Task: estimate the RPBE result for O diffusion along the Σ5(310)[001] STGB in fcc Ir (remark: the same calculation in r2SCAN missed its lab check).
Answer: segregation energy from its most stable site in bulk Ir (negative if bound) -1.41 eV

Q: What does DFT (r2SCAN) give for C atom migration along the coincidence-matched Ir(111)/TiN(111) heterointerface with Ti-terminated TiN (coincidence-site match of 16:13 surface cells, θ = 13.9°, TiN strain 0.8%, 0.8%) (remark: this method missed its lab check; an idealized interface; metastable, as the host can rebuild around the defect)?
A: The segregation energy from its most stable site in bulk Ir (negative if bound) is -2.23 eV.

Q: What does RPBE give for fluorine diffusion along the CSL heterointerface of Ir(111) and O-terminated low-quartz SiO2(0001) (coincidence-site match of 13:4 surface cells, θ = 13.9°, SiO2 strain -0.4%, -0.4%) (remark: the same calculation in r2SCAN missed its lab check; an idealized interface; metastable, as the host can rebuild around the defect; some host atoms leave their sites in the lowest form; the defect probably lies lower away from the interface)?
A: The segregation energy from its most stable site in bulk Ir (negative if bound) is -3.95 eV.